Simulation summary

Co4HfZrSi4 (space group Cmmm) by PBEsol => density of states within about 0.2 eV of the Fermi energy 0.522 states/eV per atom, shear modulus (VRH average) 117.5 GPa, Hill-averaged Young's modulus 295.6 GPa, Hill-averaged Poisson ratio 0.258, polycrystalline longitudinal elastic wave velocity vl 6.769 km s⁻¹, S-wave velocity of the polycrystalline material 3.868 km s⁻¹
Cu2GeTe3 (space group Imm2), -2.25% uniaxial strain along [001], other dimensions held by PET-OMat-S (machine-learned potential) => softest optical mode frequency at q = 0 (negative if unstable) 42.96 cm⁻¹